DFT results

TiTaO4 in I-4m2 by PBEsol (remark: the magnetic order is undecided) → magnetic moment per atom 0.12 μB per atom
orthorhombic CaY2Te3 in Immm by r²SCAN+rVV10 → magnetic moment per atom 0.00 μB per atom
CsK2Fe8Te8 in Immm by r²SCAN → magnetic moment per atom 0.00 μB per atom
Y2GeI2 in R-3m, temperature: 900, bands: hse06, carriers: electrons, doping: 19 by strained cells' levels (r²SCAN, without spin-orbit coupling) → electron deformation potential 2.0 eV
cubic ZrRhCuSn in F-43m by r²SCAN+rVV10 → mean atomic volume 16.6 A^3/atom
ZnBe3Te4 in P-43m, temperature: 300 by Boltzmann equation in r²SCAN+rVV10 → average lattice thermal conductivity at room temperature (r2SCAN+rVV10) 26.1 W m⁻¹ K⁻¹, 300 K lattice thermal conductivity (LTC) in the lowest-κ direction from r2SCAN Boltzmann transport calculations 26.07 W m⁻¹ K⁻¹, anisotropy factor κ_lat(max)/κ_lat(min) at room temperature from the BTE with the r2SCAN meta-GGA 1.00, mean relative phonon linewidth at room temperature (BTE, r2SCAN) 0.42 %, relative coherence contribution to the lattice thermal conductivity at room temperature (BTE, r2SCAN) 0.79 %
SrLaZrTaO4N2 in Pc by HSE06 → heat of formation -2.74 eV per atom
rhombohedral sodium metatantalate (NaTaO3) in R3c, (01-18) slab by r²SCAN → surface formation energy 1.42 J/m²
La6TiRu2N9 in Immm by r²SCAN → heat of formation -1.27 eV per atom
tetragonal Sn4Sb in I4_1/a by r²SCAN → magnetic moment per atom 0.00 μB per atom
cubic Dy3Mg13 in Pm-3m by r²SCAN, at 300 K with vibrations → mean atomic volume at room temperature (r²SCAN, lattice vibrations included) 24.41 A^3/atom
rhombohedral In3SeS3 in R-3m by r²SCAN+rVV10 (remark: only rough, in a semimetal) → principal plasma energy ratio ħω_p,mid/ħω_p,max 1
orthorhombic InP8N14 in Imm2 by HSE06 → heat of formation -0.40 eV per atom
monoclinic V6SiC3 in P2_1/m by r²SCAN → magnetic moment per atom 0.00 μB per atom
2H-SiC in P63mc, temperature: 300 by HSE06 → lattice thermal conductivity along the c axis at room temperature (BTE, HSE06) 481.70 W m⁻¹ K⁻¹ [expt.: SiC (4H, P63mc): thermal conductivity = 345 W/(m K) (single crystal, along c, 300 K, semi-insulating)]
TaPtAl in Cmcm by HSE06 → mean atomic volume 15.5 A^3/atom